Calculated properties

crystal	symmetry	method	heat of formation [eV atom⁻¹]	experiment
ZrS2	P21/c	r2SCAN+D3(BJ)	-1.85	ZrS2 (trigonal, P-3m1): formation enthalpy = -569 kJ/mol